DFT results

When Ba2ErInS5 in Cmc2_1 is calculated with r²SCAN+rVV10, the zz component of the In electric-field-gradient tensor in its principal axis system is 11.8 ×10²¹ V/m², the electric field gradient asymmetry η at the indium nucleus is 0.78, the In quadrupolar coupling constant CQ (absolute value) is 220 MHz and the highest In NQR frequency is 34.8 MHz.
We ran r²SCAN+rVV10 on Cl8MgSn3 in C222 and found that its zz component of the Mg electric-field-gradient tensor in its principal axis system is 0.059 ×10²¹ V/m², its electric field gradient asymmetry η at the magnesium nucleus is 0.49, its Mg quadrupolar coupling constant CQ (absolute value) is 0.284 MHz and its highest Mg NQR frequency is 0.082 MHz.
We ran DFT-r2SCAN on CrSb2 in Pnnm and found that its zz component of the Cr electric-field-gradient tensor in its principal axis system is -2.64 ×10²¹ V/m², its electric field gradient asymmetry η at the chromium nucleus is 0.22, its Cr quadrupolar coupling constant CQ (absolute value) is 9.58 MHz, its highest Cr NQR frequency is 4.83 MHz, its zz component of the Sb electric-field-gradient tensor in its principal axis system is -28.7 ×10²¹ V/m² and its electric field gradient asymmetry η at the antimony nucleus is 0.04.
We ran r²SCAN+U on AlF6MnTl in Imma and found that its zz component of the Tl electric-field-gradient tensor in its principal axis system is -4.75 ×10²¹ V/m², its electric field gradient asymmetry η at the thallium nucleus is 0.33, its zz component of the Mn electric-field-gradient tensor in its principal axis system is 3.20 ×10²¹ V/m², its electric field gradient asymmetry η at the manganese nucleus is 0.50, its Mn quadrupolar coupling constant CQ (absolute value) is 25.5 MHz and its highest Mn NQR frequency is 7.32 MHz.
When La3Re2O10 in C2/m is calculated with DFT-r2SCAN, the zz component of the Re electric-field-gradient tensor in its principal axis system is 15.8 ×10²¹ V/m², the electric field gradient asymmetry η at the rhenium nucleus is 0.15, the Re quadrupolar coupling constant CQ (absolute value) is 739 MHz and the highest Re NQR frequency is 221 MHz.
We ran r²SCAN+rVV10 on Tl3Mg2PaSe6 in C2/m and found that its zz component of the Mg electric-field-gradient tensor in its principal axis system is 0.055 ×10²¹ V/m², its electric field gradient asymmetry η at the magnesium nucleus is 0.74, its Mg quadrupolar coupling constant CQ (absolute value) is 0.263 MHz, its highest Mg NQR frequency is 0.073 MHz, its zz component of the Pa electric-field-gradient tensor in its principal axis system is 3.22 ×10²¹ V/m² and its electric field gradient asymmetry η at the protactinium nucleus is 0.18.
When Mo3Si4Zr2 in Pnma is calculated with DFT-r2SCAN, the zz component of the Zr electric-field-gradient tensor in its principal axis system is -1.54 ×10²¹ V/m², the electric field gradient asymmetry η at the zirconium nucleus is 0.72, the Zr quadrupolar coupling constant CQ (absolute value) is 6.56 MHz and the highest Zr NQR frequency is 1.82 MHz.
When ordered LaNi2Sn0.5Ge1.5 in P-4m2 is calculated with DFT-r2SCAN, the zz component of the La electric-field-gradient tensor in its principal axis system is 5.19 ×10²¹ V/m², the electric field gradient asymmetry η at the lanthanum nucleus is 0.32, the La quadrupolar coupling constant CQ (absolute value) is 25.9 MHz, the highest La NQR frequency is 5.48 MHz, the zz component of the Sn electric-field-gradient tensor in its principal axis system is -17.5 ×10²¹ V/m² and the electric field gradient asymmetry η at the tin nucleus is 0.00.